First-principles data

Calculations on a surface Si atom (bonded to O and 2 C, and to O of the adsorbate; 1.5 Å below the adsorbate-free surface's top heavy atom) beside reacted atomic O (turned into CH3O (with CH3 from the slab, on Si)) on (101) surface of α-cristobalite SiO₂ bearing 2.4 trimethylsiloxy and 2.4 OH groups per square nanometer (at a coverage of 0.61/nm²) with r²SCAN on r²SCAN+rVV10 geometries (remark: one of several forms of this termination; other products may be lower) yield a Bader charge of Si (ground state) of 3.01 e and a Bader charge of Si (with the core hole, counting its charge) of 2.61 e.
Calculations on the etch step (*Si)2(*SiH)GeF + HF(g) → (*Si)2GeF2 + *SiH2 (HF breaking the Ge-Si dimer bond; Ge in place of the reacting Si atom) on Si(100)(2×1)-H, one H atop each dimer atom (lateral cell area of 1.18 nm²) with transition-state theory on rev-vdW-DF2//r²SCAN+rVV10 (remark: r2SCAN+rVV10 missed its lab check on barriers) yield a log10 of the rate of crossing the barrier in s⁻¹ (from the gas at 1 Torr, per free site, 25 °C) of -13.4, a log10 of the rate of crossing the barrier in s⁻¹ (from the gas at 1 Torr, per free site, 250 °C) of -6.3, a log10 of the rate of crossing the barrier in s⁻¹ (from the gas at 1 Torr, per free site, 600 °C) of -2.4, a log10 of the rate constant of crossing the barrier in s⁻¹ (from the adsorbed state, 25 °C) of -10.2, a log10 of the rate constant of crossing the barrier in s⁻¹ (from the adsorbed state, 250 °C) of -0.4 and a log10 of the rate constant of crossing the barrier in s⁻¹ (from the adsorbed state, 600 °C) of 4.9.
With PBE0-D3(BJ)//ωB97X-D3(BJ), we obtain for the gas-phase dissociative ionization e⁻ + ReO3Br → ReO2Br + O⁺ + 2 e⁻ (remark: not checked against measurements) a thermochemical threshold energy at 0 K of 19.79 eV.
With DD-RSH-CAM, we obtain for C on Sb's site in orthorhombic Sb2Se3 in Pnma (on the 4c site with 5 Se neighbours at a mean 2.84 Å) (remark: this method missed its lab check) a transition level above valence band (+1/0) of 0.95 eV, a transition level below conduction band (+1/0) of 0.46 eV, a transition level above valence band (0/-1) of 1.25 eV and a transition level below conduction band (0/-1) of 0.16 eV.
With HISS, we obtain for a Si vacancy near the SiO₂/Si(110) interface (Si side of interface 1, depth 6.7 Å, site with 4 Si neighbors, E_F = E_VBM of Si, Si reference) (remark: one site in one model; not checked against measurements) a formation energy (charge +1) of 4.19 eV, a formation energy (charge 0) of 4.70 eV and a formation energy (charge -1) of 5.51 eV.
With PBEsol + non-self-consistent spin-orbit coupling on rescaled r²SCAN geometries, we obtain for a free-standing 1.11 nm thick (111) film of Ir in Fm-3m (5 atomic layers, with 7.8 N atoms/nm² adsorbed in an ordered layer on the top face) a density of states at the Fermi level (per atom of the conductor) of 1.08 states/(eV atom).
With G₀W₀@r²SCAN + r²SCAN relaxation energies, we obtain for H on O's site in wurtzite BeO in P63mc (remark: the carriers may be the host's own; the host's gap may be too narrow; not converged with the cell's size; not checked against measurements) a transition level above valence band (+1/-1) of 8.07 eV.
Calculations on a free-standing 1.04 nm thick (100) film of RuAl in Pm-3m (7 atomic layers, both faces Al-terminated, with 5.6 N atoms/nm² adsorbed in an ordered layer on the top face) with r²SCAN yield a density of states at the Fermi level (per atom of the conductor) of 0.248 states/(eV atom).
Calculations on the gas-phase reaction CoCl2(tmeda) + SiH4 → CoHCl(tmeda) + SiH3Cl (tmeda: tetramethylethylenediamine) with r²SCAN-D4//PBE0-D3(BJ) (remark: not checked against measurements) yield a reaction enthalpy at 298 K of 92.0 kJ/mol.
With r²SCAN, we obtain for interstitial F in cuprite cuprous oxide a distance from the F atom to its nearest neighbour, Cu (charge 0) of 1.95 Å and a distance from the F atom to its nearest neighbour, Cu (charge -1) of 2.11 Å.
With RPBE on rescaled r²SCAN geometries, we obtain for a free-standing 1.74 nm thick (111) film of CoSi₂ (cobalt disilicide) in Fm3̄m (17-atomic-layer slab with two Si-terminated surfaces, each cleaved 1.53 Å above the underlying Si layer) (remark: not checked against measurements) an excess energy over the bulk crystal (0 K, surplus atoms referred to diamond Si) of 0.153 eV/atom and an excess energy per nominal surface area (0 K, surplus atoms referred to diamond Si) of 1.66 J/m².
Calculations on the reaction Hf(NMe2)4 → C8H23HfN4* + H* (by C-H scission; Hf(NMe2)4 = tetrakis(dimethylamido)hafnium) at a full inhibitor layer of (dimethylamino)trimethylsilane (bound by SiMe3(NMe2) → SiC5H14N* + ½ H2; 2.0 per nm²), less one molecule per cell, on bare Co(0001) (1.47 nm² cell) with optB88-vdW//r²SCAN+rVV10 (remark: not checked against measurements) yield a reaction energy (from the separated reactants to the adsorbed products) of -1.83 eV.
With r²SCAN, we obtain for an O atom (bonded to 3 Ga; 3.67 Å from the defect) at interstitial H (charge -1; as a hydroxyl; nearest metals Ga at 2.4 Å, Ga at 2.4 Å, Ga at 2.4 Å, Ga at 2.5 Å and Ga at 2.8 Å) in amorphous oxide with a metal composition of In:Ga:Zn = 1:4:1 (remark: not checked against measurements; a learned potential made the glass; it may ionize in a larger cell; metals trap two of the electrons, and in HSE06 such forms are almost never as stable as charge +1; without the cell's charged background, about 0.2 eV higher per unit of positive charge; with the core hole its sign may differ) an initial-state O 1s binding-energy shift (relative to its element's mean in the defect-free film) of 0.26 eV and an initial-state O 1s binding-energy shift (relative to the same atom without the defect) of 0.15 eV.
Calculations on the Al-substituted (Ir site) asymmetric 52.2° Σ75 (3 4̄ 0)/(2 1̄1 10) boundary in IrAl (CsCl type) (most favorable arrangement found at an antisite density of 5.95 nm⁻²) with r²SCAN + Landauer transport (remark: this method missed its lab check on pure metals' clean boundaries; includes any change in the boundary's own structure; a lower structure may exist; may not be converged) yield a specific resistance added to the clean boundary's of 5.87 fΩ m².
Calculations on one NH3 molecule in hydrogenated amorphous carbon (a-C:H) with 36% H (modelled as C96H54) (at one cell's bottleneck, in a ring of 27 C atoms, centred 1.45 Å from the nearest atom of the undisturbed glass, closest contact H to H 1.68 Å) with r²SCAN on r²SCAN+rVV10 geometries (remark: not checked against measurements; the glass is a bond-switching model; for the intact gas, which may also react with the glass) yield a barrier to permeation (highest point of the easiest path through the glass, relative to the free gas) of 1.81 eV and a barrier to diffusion (highest point of the easiest path through the glass, relative to the lowest site) of 1.61 eV.
With optB88-vdW//rev-vdW-DF2, we obtain for atomic H adsorbed on Rh(111) precovered with 7.9 O per nm² (1.01 nm² cell) (remark: the same calculation in rev-vdW-DF2 missed its lab check on clean surfaces; the search may have missed a lower arrangement of the layer) a formation energy (against H2(g)) of -0.13 eV and a change in adsorption energy from the clean surface (positive if weaker) of 0.33 eV.
Calculations on the gas-phase reaction Ti(NMe2)3(hmds) → Ti(NMe2)3 + hmds (hmds: bis(trimethylsilyl)amido) with r²SCAN-D4//PBE0-D3(BJ) (remark: not checked against measurements) yield a bond dissociation enthalpy at 298 K of 399.9 kJ/mol.
With r²SCAN, we obtain for La-substituted Al₀.₆₇Sc₀.₃₃N in the layered hexagonal phase, kept flat, with La at 8.33% cation-site occupancy (in-plane cell vectors of the wurtzite phase's (0001) plane scaled by +1% biaxial strain, one special quasi-random Al₂₈Sc₁₆La₄N₄₈ cell) (remark: not checked against measurements) an energy relative to the wurtzite film of 252.7 meV per formula unit.
With ωB97X-D3(BJ), we obtain for gaseous ZnCl(StBu) (name: (tert-butanethiolato)chlorozinc) a zero-point energy of 3.420 eV.
Calculations on the reaction Mo(CH2CHCH2)Cp(CO)2* → Mo(CH2CHCH)Cp(CO)2* + H* on Mo(110) precovered with 1.7 (Cp) per nm² (1.75 nm² cell) with optB88-vdW//rev-vdW-DF2 (remark: the same calculation in rev-vdW-DF2 missed its lab check on clean surfaces' barriers; an adsorbed state may be short-lived; no saddle, as the path falls straight to the products) yield an energy of the proposed path's top above the adsorbed reactant of 0.19 eV.
With r²SCAN+rVV10, we obtain for HCl adsorbed on β-Si3N4(10-10) with 4.5 NH2 and 4.5 NH per nm² (coverage 0.76 per nm², intact) (remark: not checked against measurements; at best metastable, as a reacted form is lower in r2SCAN+rVV10) an adsorption energy (negative if bound) of -0.21 eV.
With B2GP-PLYP-D3(BJ)//ωB97X-D3(BJ), we obtain for the Y⁺ + OH⁻ ion-pair channel in electron collisions with gas-phase Y(OH) (remark: not checked against measurements; a ground state's spin is unsure) a thermochemical threshold energy at 0 K of 10.06 eV.
Calculations on the etch step *AlF + HCl(g) → *AlF-Cl + H (on 1 O) (HCl splitting its H-Cl bond) on amorphous Al₂O₃ with an areal fluorine density of 7.2 atoms/nm² (at a site with one Al that starts bonded to F at 1.78, O at 1.80, O at 1.88, O at 1.88 and O at 1.88 Å, 1.11 nm² cell) with r²SCAN+rVV10 (remark: one patch of a glass that a learned potential made; one site of one small amorphous model; the surface is metastable, as it has a lower form; charges from the smooth valence density) yield a Bader charge of the reacting O atom at the transition state of -1.57 e, a Bader charge of the reacting Al atom at the transition state of 2.52 e, a Bader charge of the reacting Cl atom at the transition state of -0.55 e and a Bader charge of the reacting H atom at the transition state of 0.48 e.
With r²SCAN + SOC + Boltzmann transport with a constant mean free path, we obtain for IrLuSn in P6̄2m (at the r2SCAN equilibrium geometry) (remark: not checked against measurements) a transverse orbital magnetoresistance Δρ/ρ (averaged over three axes, with field times mean free path at 100 T nm) of 1.5 %, a transverse orbital magnetoresistance Δρ/ρ (averaged over three axes, with field times mean free path at 1000 T nm) of 33 %, a longitudinal orbital magnetoresistance Δρ/ρ (averaged over three axes, with field times mean free path at 100 T nm) of 0.68 % and a longitudinal orbital magnetoresistance Δρ/ρ (averaged over three axes, with field times mean free path at 1000 T nm) of 13 %.
With GGA-PBEsol, we obtain for lanthanum- and titanium-doped Pca2_1 ZrO₂ with the two dopants on 6.25% and 3.12% of the cation sites respectively and 1.56% of the O sites vacant for charge compensation (fully relaxed, single Zr₂₉La₂TiO₆₃ SQS) a mean static permittivity (at fixed strain) of 28.9, a static permittivity along the long axis a (at fixed strain) of 24.3, a static permittivity along b (at fixed strain) of 30.6 and a static permittivity along the polar axis c (at fixed strain) of 31.7.
Calculations on nitrogen vacancy near the Si₃N₄/Si(001) interface (0.2 Å from interface 2 in a-Si₃N₄, coordinated by 3 Si) with r²SCAN (remark: one site in one model; the same calculation in HSE06 missed its lab check) yield a transition level above valence band of Si (0/-1) of 0.50 eV.
With LAK on r²SCAN geometries, we obtain for a Zn atom (bonded to 4 O at 1.96 to 2.05 Å) (the higher in coupling of 2 such) in amorphous oxide with a metal composition of In:Ga:Zn = 1:1:4 (pristine structure from quench run 4) (remark: such values missed their lab check; a learned potential made the glass) a quadrupole coupling C_Q of ⁶⁷Zn of 25.3 MHz.
With PBEsol on rescaled r²SCAN geometries, we obtain for a neutral single vacancy in Nb (niobium) in Im3̄m (remark: not checked against measurements) a formation energy of 2.91 eV. In the lab, Nb (bcc, Im-3m) shows a vacancy formation energy of 2.6 eV (positron annihilation).
With scalar-relativistic PBE0, we obtain for an isolated pair of neutral Zr and Ba atoms (lowest electronic state found, relative to the separate atoms) (remark: not checked against measurements) an interaction energy (1.4 Å apart) of 58.01 eV, an interaction energy (1.5 Å apart) of 38.85 eV, an interaction energy (1.6 Å apart) of 25.87 eV, an interaction energy (1.8 Å apart) of 10.93 eV, an interaction energy (2 Å apart) of 4.061 eV and an interaction energy (2.2 Å apart) of 0.846 eV.
With rev-vdW-DF2, we obtain for substitutional Ti at the Si site 2.1 Å below the Ru/Si-terminated CsCl-type RuSi(110) surface (remark: this method missed its lab check on pure metals) a substitution energy (Ti taken from solid Ti, Si returned to solid Si) of -1.10 eV and a segregation energy (from the like site 4.2 Å deep, negative if this site is favored) of -0.11 eV.
With LAK + Landauer transport, we obtain for bcc-Mo(110)/rs-TaN(111)/bcc-Mo(110) with an Ta-terminated, 11-atomic-layer TaN film (stacking sequence from the bottom, 6:5:6 surface-cell match, coherency strain at most 0.9%, relative azimuthal rotation of close-packed rows between neighbours 19° then 19°) (remark: the same calculation in r2SCAN missed its lab check on sharp joins of pure metals; an idealized interface) a specific resistance of 2.82 fΩ m², a mean electron reflection probability of 75.8 % and a Landauer conductance per area of 0.2689 ×10¹⁵ S/m².
Calculations on MoCl5 adsorbed on a full inhibitor layer of bis(dimethylamino)dimethylsilane (bound by SiMe2(NMe2)2 + H* → SiC4H12N* + C2H7N; 2.0 per nm²) on a-TiO₂ with an OH site density of 4.1 sites/nm² (10 Pa gas pressure, 1.46 nm² cell) with transition-state theory on rev-vdW-DF2//r²SCAN+rVV10 (remark: not checked against measurements; one patch of a glass that a learned potential made; the adsorbed precursor is ionized, so this holds only at about one per cell; with estimated vibrations) yield a log10 of the equilibrium fractional coverage by the intact molecule, ignoring reactions (400 °C) of -8.0.